Calculated properties

r2SCAN+rVV10 gives amorphous Si38Al37Ca25 oxide (remark: a learned potential made the glass) a harmonic specific heat at 100 K of 0.276 J/g·K, a harmonic specific heat at 150 K of 0.433 J/g·K, a harmonic specific heat at 200 K of 0.561 J/g·K, a harmonic specific heat at 250 K of 0.665 J/g·K, a harmonic specific heat at 300 K of 0.748 J/g·K and a harmonic specific heat at 400 K of 0.869 J/g·K. r2SCAN+rVV10 predicts that a-Mg–Al–B–Si–O (19 at.% Mg, 14.7 at.% Al, 6 at.% B, 3.4 at.% Si and 56.9 at.% O) (remark: a learned potential made the glass) has an electronic dielectric constant of 2.68 and a static permittivity εs of 7.99. r2SCAN+rVV10 predicts that non-crystalline Hf0.51Al0.26Ti0.23O1.87 (remark: a learned potential made the glass) has a Cahill-Pohl lower limit to the thermal conductivity at 300 K of 1.0 W/m-K, a Cahill–Pohl κ_min in the high-temperature limit of 1.2 W/m-K, a compressional wave velocity of 5.28 km/s and a transverse speed of sound of 2.77 km/s. r2SCAN+rVV10 predicts that non-crystalline H-B-N-C (20 at.% B, 18 at.% N and 12 at.% C, balance H, ρ = 1.810 g/cm³) (remark: a learned potential made the glass; the glass is under strong stress) has a harmonic specific heat at 500 K of 1.94 J/g·K and a harmonic specific heat at 600 K of 2.21 J/g·K. DFT-HSE06 predicts that a Ba(Si) center in non-crystalline Si–O (33.3 at.% Si and 66.7 at.% O) (avg. over sites) (remark: this method missed its lab check; a learned potential made the glass; HSE06 spreads holes too much in silica) has an unrelaxed charge transition level from E_VBM, -1 → 0 in the -1 geometry of 1.43 eV, a vertical (Franck–Condon) -1 → 0 transition level below the CBM of 6.06 eV, an unrelaxed charge transition level from E_VBM, -1 → -2 in the -1 geometry of 6.23 eV, a vertical (Franck–Condon) -1 → -2 transition level below the CBM of 1.26 eV, an unrelaxed charge transition level from E_VBM, -2 → -1 in the -2 geometry of 2.73 eV and a vertical (Franck–Condon) -2 → -1 transition level below the CBM of 4.77 eV. r2SCAN with HSE06's shift predicts that non-crystalline Si0.82Ca0.18O1.82 (remark: a learned potential made the glass) has a theoretical Tauc band gap of 6.974 eV and a n at 633 nm of 1.523. r2SCAN+rVV10 gives non-crystalline Hf0.5Si0.24Ba0.15Ti0.11O1.85 (remark: a learned potential made the glass) a harmonic specific heat at 500 K of 0.408 J/g·K and a harmonic specific heat at 600 K of 0.424 J/g·K. r2SCAN+rVV10 predicts that amorphous Si73Al15Na12 oxide (remark: a learned potential made the glass; the cells have voids; this method failed its lab check; its conductivities tend to be low) has an Allen–Feldman κ at 600 K of 1.07 W/m-K.